clean Ru(0001), ordered monolayer of the carboxylic acid C7HF5O2 (R-COOH → RCOO* + ½ H2, R = pentafluorophenyl), Γ = 3.97 molecules nm⁻², 2/cell by rev-vdW-DF2 → mean number of adsorbate–substrate bonds 2 per molecule, average O–Ru bond length (molecule–surface) 2.09 Å
bare monoclinic HfO2(-111), ordered monolayer of the phosphonic acid C6H2F5O3P (R-PO(OH)2 → RPO3H* + H*, R = pentafluorophenyl, H* on a surface anion), 2.29 molecules per nm², 1 per cell by rev-vdW-DF2 (remark: protons moved, so the layer isn't quite the equation's product) → mean number of adsorbate–substrate bonds 3 per molecule, average O–Hf bond length (molecule–surface) 2.16 Å
bare WC(0001), ending in W, ordered monolayer of the phosphonic acid C6H7O3P (R-PO(OH)2 → RPO3H* + ½ H2, R = phenyl), Γ = 4.55 molecules nm⁻², 2/cell by rev-vdW-DF2 → mean number of adsorbate–substrate bonds 3 per molecule, average O–W bond length (molecule–surface) 2.24 Å
bare SnO2(110) in the rutile structure, ordered monolayer of the phosphonic acid C7H9O3P (R-PO(OH)2 → RPO3H* + H*, R = benzyl, H* on a surface anion), Γ = 4.66 molecules nm⁻², 2/cell by rev-vdW-DF2 (remark: sensitive to the slab's thickness; not every molecule is bonded to the surface; a proton has passed between the heads, so the equation gives their average form) → mean number of adsorbate–substrate bonds 1 per molecule, average O–Sn bond length (molecule–surface) 2.08 Å
bare Al(111), ordered monolayer of the carboxylic acid C8H8O2 (R-COOH → RCOO* + ½ H2, R = benzyl), 3.63 molecules per nm², 1 per cell by rev-vdW-DF2 → mean number of adsorbate–substrate bonds 2 per molecule, average O–Al bond length (molecule–surface) 1.92 Å
clean Ta(110), ordered monolayer of the alkyne C8H6 (R-C≡CH → RCC* + ½ H2, R = phenyl), Γ = 5.21 molecules nm⁻², 2/cell by rev-vdW-DF2 → mean number of adsorbate–substrate bonds 6 per molecule, average C–Ta bond length (molecule–surface) 2.24 Å
bare W(110), ordered monolayer of the thiol C7H8S (R-SH → RS* + ½ H2, R = benzyl), 4.04 molecules per nm², 2 per cell by rev-vdW-DF2 → mean number of adsorbate–substrate bonds 5 per molecule, average C–W bond length (molecule–surface) 2.38 Å
bare tetragonal SrTiO3(001), TiO2-ended, ordered monolayer of the phosphonic acid C6H7O3P (R-PO(OH)2 → RPO3H* + H*, R = phenyl, H* on a surface anion), 2.2 molecules per nm², 2 per cell by rev-vdW-DF2 → mean number of adsorbate–substrate bonds 2 per molecule, average O–Ti bond length (molecule–surface) 1.99 Å
bare (001) surface of the monoclinic polymorph of WO3, ordered monolayer of the phosphonic acid C6H2F5O3P (R-PO(OH)2 → RPO3H* + H*, R = pentafluorophenyl, H* on a surface anion), Γ = 1.84 molecules nm⁻², 1/cell by rev-vdW-DF2 (remark: protons moved, so the layer isn't quite the equation's product) → mean number of adsorbate–substrate bonds 1 per molecule, molecule–substrate bond length d(O–W) 2.15 Å
bare CoSi2(111), ending in a Si-Co-Si trilayer, ordered monolayer of the amine C6H7N (R-NH2 → RNH2*, R = phenyl), Γ = 4.1 molecules nm⁻², 2/cell by rev-vdW-DF2 (remark: not every molecule is bonded to the surface) → mean number of adsorbate–substrate bonds 0.5 per molecule, molecule–substrate bond length d(N–Si) 1.99 Å
clean Ir(111), ordered monolayer of the thiol C12H10S (R-SH → RS* + ½ H2, R = biphenyl-4-yl), Γ = 4.49 molecules nm⁻², 2/cell by rev-vdW-DF2 → mean number of adsorbate–substrate bonds 3 per molecule, average S–Ir bond length (molecule–surface) 2.50 Å
clean Rh(111), ordered monolayer of the carboxylic acid C7HF5O2 (R-COOH → RCOO* + ½ H2, R = pentafluorophenyl), Γ = 2.68 molecules nm⁻², 1/cell by rev-vdW-DF2 → mean number of adsorbate–substrate bonds 2 per molecule, average O–Rh bond length (molecule–surface) 2.09 Å